| crystal | space group | method | result |
|---|---|---|---|
| V$_3$WMo | C2/m, No. 12 | r²SCAN | N_3d(E$_F$) of V in states/(eV·V atom) 1.08; N_5d(E$_F$) of W in states/(eV·W atom) 0.58; N_4d(E$_F$) of Mo in states/(eV·Mo atom) 0.57 |
| Rb$_5$AuO | C2/c, No. 15 | r²SCAN | N_5d(E$_F$) of Au in states/(eV·Au atom) 0.004; N_2p(E$_F$) of O in states/(eV·O atom) 0.11 |
| TiPd2Cu2 | C2/m | r²SCAN | N_3d(E$_F$) of Ti in states/(eV·Ti atom) 1.08; N_4d(E$_F$) of Pd in states/(eV·Pd atom) 0.19; N_3d(E$_F$) of Cu in states/(eV·Cu atom) 0.090 |
| Sc$_2$Au$_4$ZnAl | R$\bar{3}$m, No. 166 | r²SCAN | N_3d(E$_F$) of Sc in states/(eV·Sc atom) 0.88; N_5d(E$_F$) of Au in states/(eV·Au atom) 0.092; N_3d(E$_F$) of Zn in states/(eV·Zn atom) 0.005; N_3p(E$_F$) of Al in states/(eV·Al atom) 0.37 |
| CaY$_3$Ir | P2$_1$/m, No. 11 | r²SCAN | N_3d(E$_F$) of Ca in states/(eV·Ca atom) 0.66; N_4d(E$_F$) of Y in states/(eV·Y atom) 0.87; N_5d(E$_F$) of Ir in states/(eV·Ir atom) 0.17 |
| Fr$_2$Rh$_3$O$_4$ | Fmmm, No. 69 | r²SCAN | N_4d(E$_F$) of Rh in states/(eV·Rh atom) 0.55; N_2p(E$_F$) of O in states/(eV·O atom) 0.12 |
| CsI<sub>8</sub>Rb<sub>2</sub>Th | No. 10 | r²SCAN+rVV10 | N_6d(E$_F$) of Th in states/(eV·Th atom) 0.00; N_5f(E$_F$) of Th in states/(eV·Th atom) 0.00; N_5p(E$_F$) of I in states/(eV·I atom) 0.064 |
| LaIrCuIn$_5$ | Imm2, No. 44 | r²SCAN | N_5d(E$_F$) of La in states/(eV·La atom) 0.56; N_4f(E$_F$) of La in states/(eV·La atom) 0.12; N_5d(E$_F$) of Ir in states/(eV·Ir atom) 0.46; N_3d(E$_F$) of Cu in states/(eV·Cu atom) 0.088; N_5s(E$_F$) of In in states/(eV·In atom) 0.063; N_5p(E$_F$) of In in states/(eV·In atom) 0.26 |